DFT results

monoclinic Nb₃WSeTe₇ in Cm, neutral Te monovacancy (site 3 of 7), 36-atom cell, from the pure elements by r2SCAN+rVV10 → defect formation energy 2.68 eV
LaFe2Si in R-3m by PBEsol+SOC → electronic DOS in a window of about ±0.2 eV centered on the Fermi energy 0.731 states/eV per atom, largest atomic spin magnetic moment 1.541 Bohr magnetons, max. abs. orbital moment on a single atom 0.029 Bohr magnetons
TaW2Co12 in I4/m by DFT (PBEsol) → electronic DOS in a window of about ±0.4 eV centered on the Fermi energy 1.334 states/eV per atom, degree of spin polarisation around E_F -18.67 %, largest atomic spin magnetic moment 0.927 Bohr magnetons, E_mix (ref. TaCo₄ and WCo₄, both I4/m) 0.027 meV atom⁻¹
tetragonal SrIrSi in P4/nmm by DFT (PBEsol) → electronic DOS in a window of about ±0.2 eV centered on the Fermi energy 0.497 states/eV per atom, Hill shear modulus 38.59 GPa, Young's modulus (Voigt–Reuss–Hill average) 89.48 GPa, single-crystal elastic constant C11 173.6 GPa, single-crystal elastic constant C12 57.38 GPa, single-crystal elastic constant C13 19.80 GPa
trigonal La₉In₃N₂ in P3̄m1, neutral La self-interstitial, 28-atom cell, from the pure elements by r2SCAN+SOC (remark: doubtful: it includes the strain energy of another functional's geometry) → defect formation energy 2.64 eV
Hf₂TiTe₆, neutral Hf monovacancy in a sheet, 27-atom cell by rev-vdW-DF2 → work function Φ 5.24 eV
hexagonal cesium vanadium trichloride(112̄0) in P6₃/mmc, 14.4 Å film by r2SCAN+rVV10 (remark: not the ground state) → magnetization M 0.60 Bohr magnetons per atom
Cr3C in Pnma, (010) surface, 6.6 Å film by DFT (PBEsol) → electronic DOS in a window of about ±0.2 eV centered on the Fermi energy 0.984 states/eV per atom, degree of spin polarisation around E_F 3.52 %, largest atomic spin magnetic moment 0.737 Bohr magnetons